{"compound": "polar orthorhombic (Pca21) Hf0.5Zr0.5O2 with La on 6.25% of the cation sites and Cl on 3.12% of the anion sites", "system": "zero pressure, one Hf15Zr15La2O62Cl2 SQS", "method": "r2SCAN+rVV10", "mean BEC of La [e]": 4.31, "mean BEC of Hf [e]": 5.23, "mean BEC of Zr [e]": 5.28, "mean BEC of O [e]": -2.65, "mean BEC of Cl [e]": -1.17}
{"compound": "polar orthorhombic (Pca21) Hf0.5Zr0.5O2 with La on 3.12% of the cation sites and H on 1.56% of the anion sites", "system": "zero pressure, one Zr16Hf15LaO63H SQS", "method": "r2SCAN+rVV10", "mean BEC of La [e]": 4.18, "mean BEC of Hf [e]": 5.24, "mean BEC of Zr [e]": 5.31, "mean BEC of O [e]": -2.65, "mean BEC of H [e]": -0.94}